Relaxed structures from a DFT study of interstitial F at the Ga core of the 30° Shockley partial in GaSb (F-43m)

They can include metastable forms and reference structures, such as a clean host or a free molecule. Learned potentials proposed many of the starting structures, and made any amorphous part.

The defect in the dipole's cell (FGa288Sb288), relaxed in r2SCAN:
577
Lattice="23.1983 -21.2788 1.0439 21.9976 21.2788 -0.9209 0 0 17.3492" pbc="T T T"
Sb 13.515 10.182 -0.388
Ga 31.074 11.062 -0.312
Sb 18.604 6.64 -0.199
Sb 26.131 6.62 -0.166
Ga 21.115 7.513 -0.165
Ga 28.627 7.498 -0.222
Sb 21.083 10.169 -0.18
Sb 28.592 10.151 -0.228
Ga 23.59 11.046 -0.175
Ga 16.039 11.067 -0.248
Sb 16.056 13.73 -0.202
Ga 18.579 14.604 -0.152
Ga 26.089 14.586 -0.167
Sb 23.711 3.082 -0.079
Ga 18.673 3.986 -0.126
Ga 26.206 3.966 -0.106
Sb 23.589 13.704 -0.137
Sb 26.118 17.243 -0.088
Sb 18.65 17.262 -0.039
Ga 21.17 18.15 -0.03
Sb 14.019 -0.481 0.15
Ga 23.831 0.429 0.051
Ga 16.462 0.45 0.059
Ga 14.035 -3.144 0.305
Ga 29.064 -3.106 0.254
Sb 31.661 -7.539 0.432
Sb 34.068 -3.996 0.447
Ga 36.415 -2.744 0.422
Ga 11.608 -6.829 0.502
Sb 11.627 -4.215 0.508
Sb 9.077 -7.584 0.64
Ga 34.182 -6.647 0.559
Ga 6.606 -3.132 0.77
Sb 6.651 -0.454 0.933
Ga 4.214 0.479 1.046
Sb 44.595 -0.46 1.182
Ga 42.115 0.44 1.254
Sb 4.566 3.12 1.304
Ga 7.122 3.989 1.374
Sb 36.991 -0.348 1.488
Sb 7.179 6.649 1.478
Ga 37.32 4.05 1.624
Sb 37.357 6.69 1.666
Ga 9.716 7.502 1.692
Sb 12.36 3.046 1.83
Sb 34.829 3.228 1.832
Ga 32.363 7.559 1.8
Sb 32.341 10.199 1.827
Ga 12.26 11.099 1.758
Ga 14.867 3.978 1.948
Sb 14.811 6.637 1.861
Sb 29.89 6.627 1.936
Sb 17.308 10.18 1.932
Ga 27.34 11.034 1.949
Sb 10.368 -0.675 2.003
Ga 29.957 3.97 2.003
Sb 22.374 6.625 2.013
Ga 17.328 7.521 1.955
Ga 24.876 7.502 2.003
Sb 24.841 10.156 1.99
Ga 19.823 11.059 1.985
Sb 19.833 13.717 2.022
Sb 27.33 13.686 1.982
Ga 22.344 14.596 2.042
Sb 32.552 -0.452 2.125
Sb 19.943 3.092 2.066
Sb 27.469 3.082 2.065
Ga 22.446 3.97 2.077
Sb 22.401 17.254 2.132
Ga 24.906 18.15 2.109
Sb 25.135 -0.456 2.21
Ga 20.097 0.442 2.242
Ga 27.631 0.427 2.165
Ga 22.762 -17.269 2.349
Sb 17.609 -0.449 2.289
Ga 12.735 0.439 2.263
Sb 20.261 -18.17 2.387
Sb 22.832 -14.612 2.432
Ga 25.342 -13.727 2.442
Ga 22.829 -6.642 2.441
Sb 22.767 -3.987 2.37
Ga 17.752 -3.103 2.396
Ga 25.27 -3.109 2.373
Ga 17.849 -13.709 2.499
Sb 17.853 -11.058 2.524
Sb 25.365 -11.069 2.474
Ga 20.351 -10.177 2.475
Ga 27.88 -10.19 2.52
Sb 20.327 -7.523 2.457
Sb 27.87 -7.531 2.494
Ga 15.312 -6.663 2.537
Sb 15.271 -4.008 2.482
Sb 30.326 -3.985 2.484
Ga 30.386 -6.645 2.577
Ga 10.335 -3.264 2.614
Ga 32.835 -3.074 2.566
Sb 32.943 -11.099 2.685
Ga 12.849 -10.223 2.663
Sb 12.833 -7.58 2.694
Ga 34.833 0.715 2.665
Sb 35.501 -7.506 2.75
Ga 7.823 -6.716 2.825
Sb 7.84 -4.072 2.884
Sb 37.992 -3.89 2.876
Ga 38.016 -6.547 2.986
Ga 8.112 0.453 2.992
Ga 40.542 -3.158 3.177
Sb 3.052 -0.46 3.218
Ga 0.577 0.453 3.285
Sb 40.913 -0.497 3.416
Sb 8.433 3.068 3.528
Ga 38.465 0.403 3.574
Sb 38.547 3.096 3.747
Ga 10.999 3.885 3.923
Sb 10.996 6.575 3.893
Ga 36.113 7.558 3.852
Ga 33.629 4.171 3.995
Sb 33.59 6.779 3.986
Ga 13.516 7.501 4.006
Sb 13.519 10.178 3.952
Ga 31.093 11.052 4.021
Sb 18.597 6.632 4.139
Ga 28.638 7.511 4.111
Sb 28.598 10.163 4.107
Ga 16.037 11.076 4.085
Sb 16.052 13.744 4.107
Sb 16.151 3.091 4.16
Sb 31.215 3.08 4.157
Ga 18.666 3.975 4.214
Ga 26.209 3.965 4.228
Sb 26.142 6.621 4.168
Ga 21.109 7.51 4.173
Sb 21.084 10.168 4.155
Ga 23.592 11.048 4.162
Sb 23.601 13.707 4.197
Ga 18.576 14.601 4.197
Ga 26.105 14.592 4.168
Sb 26.157 17.252 4.245
Ga 31.295 0.394 4.299
Sb 23.716 3.086 4.255
Sb 18.637 17.259 4.289
Ga 21.153 18.149 4.314
Sb 28.816 -0.46 4.389
Sb 21.395 -0.45 4.396
Ga 16.293 0.446 4.427
Ga 23.883 0.434 4.372
Sb 23.999 -18.162 4.511
Ga 26.52 -17.261 4.525
Ga 21.508 -3.103 4.529
Sb 13.791 -0.476 4.544
Ga 19.026 -17.266 4.574
Sb 19.087 -14.61 4.65
Sb 26.595 -14.605 4.615
Ga 21.585 -13.723 4.61
Sb 21.599 -11.065 4.642
Ga 24.104 -10.184 4.639
Sb 24.085 -7.528 4.62
Ga 26.596 -6.653 4.648
Ga 19.075 -6.645 4.628
Sb 19.016 -3.992 4.562
Sb 26.53 -3.997 4.571
Ga 14.008 -3.126 4.645
Ga 29.034 -3.106 4.614
Ga 29.119 -13.725 4.68
Sb 29.156 -11.061 4.702
Ga 16.604 -10.182 4.704
Sb 16.581 -7.533 4.692
Sb 14.119 -11.087 4.799
Ga 31.682 -10.179 4.824
Sb 31.697 -7.504 4.768
Ga 11.545 -6.653 4.848
Sb 34.268 -3.882 4.769
Ga 34.218 -6.565 4.861
Sb 11.521 -3.982 4.86
Sb 9.07 -7.578 4.977
Ga 6.668 -3.144 5.101
Ga 36.886 -3.109 5.156
Sb 6.919 -0.478 5.209
Ga 34.906 0.7 5.177
Ga 4.42 0.453 5.335
Sb 44.521 -0.461 5.558
Ga 42.043 0.445 5.64
Sb 4.596 3.111 5.63
Sb 37.18 -0.484 5.71
Ga 7.138 3.982 5.692
Sb 7.192 6.646 5.802
Ga 37.346 4.065 5.925
Sb 37.365 6.701 6
Ga 9.724 7.503 6.021
Sb 34.878 3.198 6.084
Ga 12.257 11.105 6.089
Sb 12.322 3.026 6.188
Sb 14.799 6.619 6.205
Ga 32.354 7.574 6.188
Sb 32.338 10.21 6.188
Ga 14.848 3.953 6.294
Ga 29.945 3.975 6.304
Sb 22.376 6.625 6.347
Sb 29.882 6.632 6.276
Ga 17.32 7.511 6.291
Ga 24.879 7.5 6.335
Sb 17.306 10.173 6.261
Sb 24.84 10.154 6.327
Ga 19.824 11.047 6.321
Ga 27.339 11.029 6.288
Sb 27.324 13.68 6.326
Sb 32.753 -0.385 6.412
Sb 19.949 3.093 6.401
Sb 27.459 3.084 6.406
Ga 22.45 3.971 6.412
Sb 19.843 13.706 6.355
Ga 22.353 14.593 6.374
Ga 24.918 18.155 6.432
Ga 20.124 0.443 6.537
Ga 27.581 0.429 6.548
Sb 22.413 17.252 6.456
Sb 17.644 -0.454 6.558
Sb 25.099 -0.458 6.576
Sb 20.252 -18.166 6.729
Ga 22.757 -17.265 6.691
Sb 22.76 -3.989 6.715
Ga 17.753 -3.107 6.719
Ga 25.261 -3.11 6.719
Sb 22.829 -14.608 6.773
Ga 17.856 -13.704 6.832
Ga 25.339 -13.716 6.782
Sb 25.37 -11.059 6.811
Ga 20.352 -10.175 6.817
Sb 20.324 -7.522 6.802
Sb 27.887 -7.517 6.829
Ga 22.826 -6.643 6.784
Sb 15.273 -4.012 6.801
Sb 30.38 -3.958 6.803
Ga 32.903 -3.024 6.846
Ga 12.569 0.422 6.764
Sb 17.855 -11.055 6.865
Ga 27.888 -10.177 6.859
Ga 15.318 -6.665 6.862
Ga 30.408 -6.623 6.907
Sb 32.944 -11.097 7.02
Ga 12.848 -10.224 6.965
Sb 12.836 -7.584 6.959
Sb 35.474 -7.496 7.077
Ga 10.305 -3.259 7.139
Ga 7.817 -6.727 7.17
Ga 38.007 -6.644 7.325
Sb 7.816 -4.087 7.259
Sb 38.047 -3.98 7.409
Ga 40.589 -3.119 7.512
Sb 3.116 -0.454 7.479
Ga 7.939 0.48 7.498
Ga 0.642 0.456 7.564
Sb 10.291 -0.667 7.752
Sb 40.769 -0.452 7.798
Ga 38.274 0.476 7.95
Sb 8.394 3.091 7.885
Sb 38.513 3.138 8.09
Sb 10.985 6.583 8.234
Ga 36.107 7.567 8.186
Ga 10.977 3.898 8.272
Ga 33.646 4.006 8.304
Sb 33.625 6.663 8.31
Ga 13.509 7.505 8.342
Sb 13.516 10.182 8.285
Sb 28.591 10.151 8.447
Ga 16.042 11.055 8.421
Ga 31.074 11.064 8.364
Sb 16.171 3.087 8.496
Sb 31.18 3.111 8.485
Ga 18.673 3.985 8.548
Sb 18.605 6.639 8.475
Sb 26.13 6.621 8.509
Ga 21.116 7.512 8.51
Ga 28.627 7.498 8.452
Sb 21.084 10.168 8.495
Ga 23.591 11.045 8.5
Sb 16.068 13.719 8.451
Sb 23.591 13.702 8.539
Ga 18.59 14.596 8.524
Ga 26.091 14.586 8.508
Ga 31.413 0.465 8.557
Sb 23.709 3.084 8.595
Ga 26.205 3.967 8.568
Sb 26.119 17.242 8.588
Sb 18.661 17.256 8.617
Ga 21.181 18.152 8.642
Sb 21.339 -0.45 8.746
Sb 28.915 -0.45 8.688
Ga 16.463 0.45 8.733
Ga 23.83 0.43 8.724
Sb 24.014 -18.161 8.84
Ga 26.533 -17.262 8.85
Sb 14.019 -0.482 8.825
Ga 19.018 -17.27 8.917
Sb 26.603 -14.606 8.942
Ga 21.581 -13.724 8.95
Sb 18.997 -3.988 8.901
Sb 26.555 -3.986 8.9
Ga 21.49 -3.103 8.868
Ga 29.071 -3.101 8.936
Sb 19.08 -14.611 8.989
Ga 29.128 -13.733 9.01
Sb 21.603 -11.066 8.979
Sb 29.159 -11.067 9.037
Ga 16.592 -10.185 9.042
Ga 24.109 -10.181 8.978
Sb 16.564 -7.533 9.033
Sb 24.096 -7.524 8.956
Ga 19.059 -6.643 8.967
Ga 26.607 -6.644 8.981
Ga 14.035 -3.145 8.98
Sb 14.094 -11.063 9.136
Sb 31.694 -7.501 9.107
Sb 34.227 -3.877 9.11
Ga 31.683 -10.178 9.16
Ga 11.607 -6.828 9.177
Ga 34.215 -6.562 9.208
Sb 11.626 -4.215 9.183
Sb 9.076 -7.583 9.315
Ga 6.607 -3.132 9.446
Ga 36.78 -3.036 9.572
Sb 6.652 -0.454 9.608
Ga 4.217 0.481 9.722
Sb 44.605 -0.46 9.852
Ga 42.129 0.443 9.918
Sb 4.568 3.122 9.98
Ga 7.123 3.99 10.048
Sb 36.948 -0.396 10.092
Sb 7.18 6.651 10.153
Ga 37.318 4.055 10.297
Sb 37.354 6.694 10.336
Ga 9.717 7.502 10.366
Ga 12.256 11.101 10.427
Sb 12.36 3.045 10.505
Sb 34.836 3.21 10.504
Sb 14.811 6.636 10.535
Ga 32.362 7.56 10.478
Sb 32.34 10.2 10.503
Ga 14.867 3.977 10.623
Sb 29.888 6.628 10.612
Ga 17.329 7.518 10.628
Sb 17.309 10.177 10.605
Ga 27.34 11.033 10.624
Sb 10.368 -0.675 10.679
Sb 19.942 3.093 10.741
Sb 27.466 3.084 10.739
Ga 29.954 3.971 10.681
Sb 22.374 6.624 10.688
Ga 24.876 7.502 10.679
Sb 24.841 10.156 10.666
Ga 19.824 11.055 10.661
Sb 19.835 13.714 10.701
Sb 27.33 13.686 10.657
Ga 22.346 14.595 10.717
Sb 32.524 -0.442 10.81
Ga 27.624 0.429 10.841
Ga 22.446 3.97 10.752
Sb 22.4 17.253 10.808
Ga 24.906 18.15 10.784
Sb 25.13 -0.456 10.883
Ga 12.736 0.438 10.937
Ga 20.098 0.443 10.917
Ga 22.767 -17.267 11.022
Sb 22.763 -3.988 11.042
Ga 25.265 -3.109 11.043
Sb 17.61 -0.449 10.964
Sb 20.266 -18.168 11.059
Sb 22.835 -14.611 11.107
Ga 25.345 -13.725 11.116
Sb 25.369 -11.067 11.148
Ga 20.35 -10.177 11.149
Sb 20.326 -7.524 11.131
Ga 22.828 -6.642 11.114
Sb 30.354 -3.98 11.15
Ga 17.751 -3.103 11.071
Ga 17.848 -13.71 11.172
Sb 17.852 -11.059 11.198
Ga 27.884 -10.187 11.194
Sb 27.877 -7.528 11.167
Ga 15.312 -6.662 11.213
Ga 30.394 -6.639 11.249
Sb 15.27 -4.007 11.158
Ga 32.871 -3.06 11.218
Ga 12.847 -10.222 11.339
Ga 10.336 -3.264 11.289
Ga 34.818 0.697 11.349
Sb 32.942 -11.097 11.359
Sb 12.832 -7.579 11.37
Sb 35.477 -7.5 11.415
Ga 7.824 -6.715 11.501
Ga 38.01 -6.647 11.65
Sb 7.84 -4.072 11.56
Sb 38.061 -3.987 11.717
Ga 8.112 0.453 11.667
Ga 40.607 -3.127 11.834
Sb 3.051 -0.46 11.893
Ga 0.577 0.453 11.961
Sb 40.898 -0.471 12.069
Ga 38.433 0.395 12.195
Sb 8.432 3.068 12.203
Sb 38.547 3.089 12.405
Ga 36.11 7.556 12.525
Ga 10.999 3.885 12.597
Sb 10.995 6.574 12.567
Sb 13.515 10.178 12.624
Ga 33.629 4.158 12.665
Sb 33.591 6.768 12.658
Ga 13.515 7.501 12.678
Ga 31.092 11.052 12.697
Sb 16.151 3.091 12.835
Sb 31.211 3.077 12.832
Sb 18.597 6.633 12.816
Sb 26.142 6.621 12.844
Ga 21.109 7.509 12.848
Ga 28.637 7.512 12.787
Sb 21.084 10.167 12.832
Sb 28.598 10.164 12.783
Ga 23.592 11.048 12.838
Ga 16.037 11.063 12.76
Sb 16.052 13.729 12.796
Ga 26.105 14.592 12.843
Sb 23.715 3.085 12.931
Ga 18.666 3.976 12.89
Ga 26.209 3.965 12.905
Sb 23.6 13.707 12.874
Ga 18.575 14.601 12.873
Sb 26.156 17.253 12.921
Ga 23.882 0.433 13.048
Ga 31.284 0.392 13
Sb 18.63 17.261 12.973
Ga 21.15 18.149 12.988
Sb 21.394 -0.45 13.071
Sb 28.806 -0.461 13.061
Ga 16.293 0.446 13.103
Sb 23.999 -18.162 13.186
Ga 19.024 -17.269 13.245
Ga 26.52 -17.262 13.2
Sb 19.016 -3.992 13.236
Sb 26.528 -3.999 13.233
Ga 21.508 -3.104 13.203
Sb 13.792 -0.476 13.219
Sb 19.086 -14.612 13.322
Sb 26.595 -14.605 13.289
Ga 21.584 -13.724 13.283
Sb 21.598 -11.066 13.315
Ga 24.104 -10.185 13.312
Sb 24.085 -7.529 13.293
Ga 26.595 -6.654 13.319
Ga 19.074 -6.646 13.302
Ga 14.008 -3.126 13.321
Ga 29.032 -3.109 13.272
Ga 29.119 -13.725 13.354
Sb 29.156 -11.062 13.377
Ga 16.603 -10.184 13.378
Sb 16.581 -7.534 13.366
Sb 31.697 -7.503 13.443
Sb 14.118 -11.088 13.473
Ga 31.682 -10.178 13.5
Ga 11.545 -6.653 13.523
Ga 34.217 -6.557 13.543
Sb 11.521 -3.982 13.536
Sb 34.252 -3.875 13.455
Sb 9.07 -7.577 13.652
Ga 6.667 -3.144 13.777
Ga 36.831 -3.067 13.898
Sb 6.917 -0.478 13.884
Ga 34.907 0.673 13.86
Ga 4.416 0.452 14.011
Sb 44.51 -0.461 14.228
Ga 42.028 0.442 14.314
Sb 4.594 3.109 14.306
Sb 37.201 -0.46 14.364
Ga 7.136 3.98 14.366
Sb 7.19 6.643 14.477
Ga 37.345 4.055 14.587
Sb 37.363 6.694 14.67
Ga 9.722 7.499 14.696
Sb 34.879 3.18 14.752
Ga 12.254 11.098 14.764
Sb 12.321 3.027 14.862
Sb 14.798 6.621 14.879
Ga 32.356 7.57 14.859
Sb 17.303 10.175 14.942
Sb 32.339 10.207 14.861
Ga 14.847 3.954 14.968
Ga 29.946 3.975 14.979
Sb 22.376 6.625 15.023
Sb 29.883 6.632 14.951
Ga 17.318 7.512 14.967
Ga 24.879 7.5 15.011
Sb 24.84 10.155 15.002
Ga 19.821 11.05 14.996
Ga 27.339 11.029 14.963
Sb 19.839 13.709 15.033
Sb 27.324 13.68 15.001
Ga 22.349 14.595 15.049
Sb 32.756 -0.408 15.084
Sb 19.949 3.093 15.076
Sb 27.461 3.082 15.081
Ga 22.45 3.971 15.088
Sb 22.407 17.253 15.133
Ga 24.914 18.155 15.107
Sb 17.644 -0.454 15.234
Ga 20.125 0.443 15.213
Ga 27.582 0.426 15.225
Sb 25.099 -0.459 15.252
Sb 20.247 -18.168 15.402
Ga 22.752 -17.267 15.365
Sb 22.826 -14.611 15.446
Sb 22.763 -3.99 15.388
Ga 17.755 -3.107 15.394
Ga 25.265 -3.112 15.388
Ga 12.569 0.423 15.438
Ga 17.854 -13.708 15.505
Ga 25.335 -13.72 15.456
Sb 17.854 -11.058 15.539
Sb 25.365 -11.063 15.485
Ga 20.351 -10.177 15.49
Ga 27.882 -10.184 15.533
Sb 20.324 -7.523 15.476
Sb 27.879 -7.524 15.502
Ga 15.319 -6.666 15.537
Ga 22.826 -6.644 15.457
Sb 15.274 -4.012 15.477
Sb 30.352 -3.966 15.459
Ga 32.874 -3.046 15.543
Ga 12.849 -10.227 15.64
Sb 12.837 -7.586 15.634
Ga 30.395 -6.629 15.578
Sb 32.941 -11.103 15.695
Sb 35.463 -7.506 15.757
Ga 7.817 -6.727 15.845
Ga 10.305 -3.259 15.814
Sb 7.816 -4.087 15.934
Ga 37.996 -6.658 16.013
Sb 38.049 -4.003 16.075
Ga 40.58 -3.114 16.203
Sb 3.107 -0.453 16.154
Ga 0.629 0.453 16.239
Ga 7.938 0.479 16.173
F 35.59 -1.701 16.41
Sb 10.29 -0.667 16.425
Sb 40.755 -0.445 16.477
Ga 38.259 0.491 16.638
Sb 8.393 3.091 16.559
Sb 38.516 3.15 16.76
Ga 10.976 3.898 16.946
Sb 10.984 6.583 16.909
Ga 36.111 7.56 16.861
Ga 33.648 4.003 16.97
Sb 33.627 6.661 16.981
Ga 13.508 7.506 17.017
Ga 31.426 0.46 17.225
Sb 16.17 3.088 17.171
Sb 31.183 3.107 17.158
Sb 21.34 -0.451 17.422
Sb 28.923 -0.453 17.362
Sb 24.007 -18.164 17.514
Ga 26.526 -17.269 17.524
Ga 21.494 -3.104 17.542
Ga 19.019 -17.265 17.592
Sb 26.595 -14.614 17.617
Ga 21.581 -13.722 17.624
Sb 24.094 -7.525 17.63
Ga 19.06 -6.644 17.642
Sb 19 -3.988 17.576
Sb 26.55 -3.988 17.575
Sb 19.081 -14.608 17.664
Ga 29.119 -13.746 17.685
Sb 21.602 -11.065 17.654
Sb 29.143 -11.084 17.712
Ga 16.592 -10.187 17.716
Ga 24.108 -10.181 17.652
Sb 16.565 -7.534 17.707
Ga 26.604 -6.645 17.656
Sb 14.096 -11.068 17.811
Ga 31.663 -10.206 17.836
